DFT results

Crystal, Case, Functional, Remark, Result
gas-phase dissociative electron attachment e⁻ + SiMe3(acac) → SiMe2(acac)⁻ (rearranged) + CH3, acac: acetylacetonato, ωB97M-V//ωB97X-D3(BJ), not checked against measurements, thermodynamic threshold (T = 0 K) 1.85 eV
"amorphous SiO2 after drying, with 1.4 free OH/nm² and exposed, strained Si centers", "C atom (in C5H13AlO; bonded to H, O and 2 C) of reacted AlMe2(OiPr) (inserted into a surface Si-O bond), adsorbate coverage of 0.69 per nm²", r2SCAN+rVV10, "one small patch, and a learned potential made the glass; the surface is metastable, as it has a lower form; other products may be lower", bond length d(C-H) 1.09 Å; bond length d(C-O) 1.49 Å; C-C bond distance 1.51 Å; height h above the top non-H atom of the adsorbate-free slab 1.4 Å
InAs (F-43m) with 6.25% of the As atoms replaced by P (1.1×10²¹ cm⁻³), "regular array of uncharged dopant atoms, r2SCAN+rVV10-optimized cell of the undoped host, spin-orbit effects omitted", TASK on r2SCAN geometries, not checked against measurements, conduction band velocity normalized to the undoped band's at the level one electron per dopant would reach (corrected for the dopant array's band folding) 0.99; unfolded CB spectral weight at E_F assuming 1 e⁻ per dopant 100 %; projection of the conduction band onto P atoms at the Fermi energy for one electron per dopant atom 3.6 %; replaced-atom character of the undoped conduction band at the energy corresponding to a filling of one electron per dopant 3.1 %
bare platinum(111), "tetrakis(dimethylamido)hafnium adsorbed on a full inhibitor layer of (dimethylamino)trimethylsilane (bound by SiMe3(NMe2) → SiC5H14N* + ½ H2; 1.8 per nm²), less one molecule per cell,, A = 1.67 nm² per cell", r2SCAN+rVV10, not checked against measurements, "adsorption energy for molecular (undissociated) adsorption, negative if favorable -3.42 eV"
adsorbed NbBr4 on Si-terminated NbSi2(10-12), -, detailed balance with unit sticking on rev-vdW-DF2, this method missed its lab check on binding energies, log10(k_des/s⁻¹) at 200 °C -16.3; log10(k_des/s⁻¹) at 300 °C -10.3; log10(k_des/s⁻¹) at 400 °C -6.1
a-InGaO (In:Ga = 1:1), "In atom (bonded to 5 O; 2.83 Å from the defect) at interstitial H (charge +1; as a hydroxyl; nearest metals In at 2.6 Å, In at 2.7 Å, Ga at 2.8 Å, In at 2.8 Å and Ga at 2.9 Å)", LAK on r2SCAN geometries, "such values missed their lab check, which had only other elements; a learned potential made the glass", indium-115 quadrupolar coupling C_Q 283 MHz
gaseous MoCl, name: molybdenum monochloride, ωB97M-V//ωB97X-D3(BJ), a ground state's spin is unsure, change in anion energy upon geometry optimization from the neutral structure -0.19 eV
gas-phase dissociative electron attachment e⁻ + MoMeCl4 → MoCl4⁻ + CH3, -, B2GP-PLYP-D3(BJ)//ωB97X-D3(BJ), not checked against measurements, thermodynamic threshold (T = 0 K) -1.59 eV
β-silicon nitride, "V_N-C_Si, charge -2, spin 1/2, on the N site with 3 Si at a mean 1.74 Å, about C1 symmetry, nucleus: Si with 3 N at 1.80 to 2.03 Å and 1 C at 1.97 Å, 1.97 Å from the atom with the most spin", HSE06 hybrid DFT, the isotropic part lacks core polarization, isotropic HFCC of ²⁹Si -29.0 MHz; b(²⁹Si) (A∥ = a + 2b) 1.75 MHz
isolated neutral V–Y atom pair, "lowest electronic state found, head-on collision, vs. center-of-mass energy", scalar-relativistic MP2, not checked against measurements, minimum internuclear distance at a collision energy of 100 eV 1.028 Å; minimum internuclear distance at a collision energy of 300 eV 0.804 Å; minimum internuclear distance at a collision energy of 1000 eV 0.574 Å; minimum internuclear distance at a collision energy of 3000 eV 0.395 Å
(100) slab in vacuum with 6 cation layers cleaved from bulk θ-Al2O3 (space group C2/m), "indexing cell: 11.8 × 2.9 × 5.6 Å, in-plane lattice: relaxed, reference area: as cut, surfaces: bare", r2SCAN+rVV10, the same calculation in HSE06 missed its lab check; the k-mesh can miss a band edge, bulk-referenced ionization potential (average of the two surfaces) 7.04 eV
Ru(cyclo-CH2CHCHCHCHCH)(CO)3 adsorbed on the Ru(10-15) surface, -, optB88-vdW//rev-vdW-DF2, the same calculation in rev-vdW-DF2 missed its lab check, "formation energy referenced to solid Ru and gas-phase CH4, H2O and H2 7.32 eV"